First-principles data

r²SCAN predicts that a neutral Zr-on-Cu antisite in ZrCuAl2 (P4/mmm) (32-atom cell) has a mean outward shift of the defect site's first shell of neighbours of 0.112 Å and a largest shift of a host atom of 0.515 Å.
r²SCAN gives neutral V_Sr in rhombohedral I6 Na2 Sn1 Sr1 (R3, #146) (40-site supercell) a mean outward shift of the defect site's first shell of neighbours of -0.053 Å and a largest shift of a host atom of 0.458 Å.
GGA-PBEsol predicts that a neutral Te-on-S antisite (site 3 of 3) in Cd3Hg3S5Te (Cm) (36-atom cell) has a mean outward shift of the defect site's first shell of neighbours of 0.208 Å and a largest shift of a host atom of 0.276 Å.
GGA-PBEsol gives neutral V_P (next to 3 Al and 1 In) in monoclinic Al1 In2 P3 (P2_1, #4) (24-site supercell) a mean outward shift of the defect site's first shell of neighbours of -0.090 Å and a largest shift of a host atom of 0.735 Å.
r²SCAN predicts that neutral V_In in monoclinic In2 Mg5 Zn1 (C2/m, #12) (32-site supercell) has a mean outward shift of the defect site's first shell of neighbours of -0.046 Å and a largest shift of a host atom of 0.101 Å.
r²SCAN predicts that a neutral Ti vacancy (site 1 of 2) in Ti3NbRu3Co (Amm2) (32-atom cell) has a mean outward shift of the defect site's first shell of neighbours of 0.044 Å and a largest shift of a host atom of 0.127 Å.
r²SCAN gives neutral V_Ru (next to 12 Ru) in trigonal Rh1 Ru2 (P-3m1, #164) (54-site supercell) a mean outward shift of the defect site's first shell of neighbours of -0.012 Å and a largest shift of a host atom of 0.057 Å.
r²SCAN predicts that neutral V_N (site 2 of 4) in tetragonal N6 Ti5 Zr1 (P4/mmm, #123) (48-site supercell) has a mean outward shift of the defect site's first shell of neighbours of 0.084 Å and a largest shift of a host atom of 0.097 Å.
r²SCAN predicts that neutral As_Pd (next to 3 As, 8 Pd and 1 Pt) in triclinic As2 Pd8 Pt1 (P-1, #2) (33-site supercell) has a mean outward shift of the defect site's first shell of neighbours of 0.020 Å and a largest shift of a host atom of 0.271 Å.
r²SCAN gives a neutral Co vacancy (next to 8 Co and 4 Cu) in Co5NiCu2 (Pmm2) (32-atom cell) a mean outward shift of the defect site's first shell of neighbours of -0.022 Å and a largest shift of a host atom of 0.055 Å.
r²SCAN gives neutral V_O in trigonal Bi1 O6 Pt1 Ra1 (P312, #149) (27-site supercell) a mean outward shift of the defect site's first shell of neighbours of 0.152 Å and a largest shift of a host atom of 0.517 Å.
r²SCAN gives a neutral Yb-on-Al antisite (14-fold site) in YbCu4Al8 (Immm) (26-atom cell) a mean outward shift of the defect site's first shell of neighbours of 0.055 Å and a largest shift of a host atom of 0.126 Å.
r²SCAN gives a neutral Sb vacancy in Ga5As3Sb2 (I-4m2) (30-atom cell) a mean outward shift of the defect site's first shell of neighbours of -0.263 Å and a largest shift of a host atom of 0.633 Å.
GGA-PBEsol gives neutral V_Ti in cubic Cu3 S4 Ti1 (P-43m, #215) (32-site supercell) a mean outward shift of the defect site's first shell of neighbours of -0.151 Å and a largest shift of a host atom of 0.151 Å.
r²SCAN predicts that a neutral Sb-on-Al antisite (next to 4 Sb) in Al5P2Sb3 (Imm2) (30-atom cell) has a mean outward shift of the defect site's first shell of neighbours of 0.230 Å and a largest shift of a host atom of 0.365 Å.
r²SCAN gives neutral V_Ca (10-fold site) in triclinic As3 Ca2 Zn2 (P-1, #2) (28-site supercell) a mean outward shift of the defect site's first shell of neighbours of -0.020 Å and a largest shift of a host atom of 0.132 Å.
GGA-PBEsol predicts that neutral Mn_Al in rhombohedral Al1 Fe1 Mn1 Ru1 (R3m, #160) (32-site supercell) has a mean outward shift of the defect site's first shell of neighbours of -0.023 Å and a largest shift of a host atom of 0.057 Å.
r²SCAN predicts that neutral V_S (next to 6 Ba) in orthorhombic Ba3 S4 Sn1 (Pmm2, #25) (32-site supercell) has a mean outward shift of the defect site's first shell of neighbours of 0.141 Å and a largest shift of a host atom of 0.335 Å.
r²SCAN predicts that a neutral Sn vacancy in BaMg6Sn2 (P4/mmm) (36-atom cell) has a mean outward shift of the defect site's first shell of neighbours of -0.048 Å and a largest shift of a host atom of 0.153 Å.
r²SCAN predicts that neutral V_W in orthorhombic B1 Cr1 W1 (Pnma, #62) (24-site supercell) has a mean outward shift of the defect site's first shell of neighbours of -0.026 Å and a largest shift of a host atom of 0.045 Å.
r²SCAN predicts that neutral V_Pt in monoclinic Ni2 Pd1 Pt1 (Cm, #8) (36-site supercell) has a mean outward shift of the defect site's first shell of neighbours of -0.075 Å and a largest shift of a host atom of 0.115 Å.
r²SCAN predicts that neutral V_Cu (site 3 of 5) in monoclinic Ag1 Cu8 Sn3 (C2, #5) (48-site supercell) has a mean outward shift of the defect site's first shell of neighbours of -0.010 Å and a largest shift of a host atom of 0.186 Å.
r²SCAN predicts that neutral V_O (next to 2 Nb) in trigonal Ba3 Nb2 O9 Ti1 (P-3m1, #164) (30-site supercell) has a mean outward shift of the defect site's first shell of neighbours of 0.042 Å and a largest shift of a host atom of 0.042 Å.
r²SCAN predicts that neutral V_Ni in monoclinic B2 Mo1 Ni1 (P2_1/m, #11) (32-site supercell) has a mean outward shift of the defect site's first shell of neighbours of -0.052 Å and a largest shift of a host atom of 0.170 Å.